Simulation summary

| compound | symmetry | method | remark | ΔEf [eV atom⁻¹] |
|---|---|---|---|---|
| Cr7 V1 | I4/mmm, No. 139 | optB88-vdW | doubtful: it includes the strain energy of another functional's geometry | 0.0 |
| Au2 Bi2 O4 Se2 Zr1 | I4/mmm, No. 139 | HSE06+D3(BJ) | doubtful: it includes the strain energy of another functional's geometry | -1.4 |
| Co3 Cr1 | Pmmn, No. 59 | vdW-DF-cx | doubtful: it includes the strain energy of another functional's geometry | 0.0 |
| La4SSe5 | Immm | AM05 | doubtful: it includes the strain energy of another functional's geometry | -2.0 |